Compound & Symmetry & System & Method & Remark & Result \\
\hline
Ba$_4$Mg$_4$AsP$_3$O$_2$ & #38 & - & DFT-PBEsol & doubtful: the gap is so narrow that the bands may be inverted & hole effective mass (harmonic mean over directions) 0.410 m_0 \\
SiC2N4 & Pn-3m & +1% biaxial strain in the (001) plane & WC & doubtful & hole effective mass (harmonic mean over directions) 0.845 m_0 \\
CsAgC$_2$ & #131 & - & DFT (LDA) & doubtful: it relaxed to a cell whose proportions differ from the given one's by over 8% & hole effective mass (harmonic mean over directions) 1.214 m_0 \\
MgCu2SiSSe3 & Cm & +1.6% biaxial strain in the (001) plane, other dimensions held & SCAN+rVV10 & - & hole effective mass (harmonic mean over directions) 0.516 m_0 \\
ScHI$_2$ & #160 & - & mTASK & - & hole effective mass (harmonic mean over directions) 1.125 m_0 \\
LiAgPb$_2$S$_3$ & #8 & - & DFT-r2SCAN & - & hole effective mass (harmonic mean over directions) 0.630 m_0; Voigt–Reuss–Hill shear modulus 14.52 GPa; Young's modulus (Voigt–Reuss–Hill average) 37.39 GPa; Poisson's ratio ν$_H$ in the Hill approximation 0.288; isotropic aggregate V$_P$ 2.809 km/s \\
Ca2MnO3 & Immm & +3.6% uniaxial strain along [010] & DFT-PBEsol & doubtful & hole effective mass (harmonic mean over directions) 5.249 m_0 \\
Li$_3$YAs$_2$ & #164 & keeping the Li$_3$AcAs$_2$ lattice & MGGAC & - & hole effective mass (harmonic mean over directions) 0.393 m_0 \\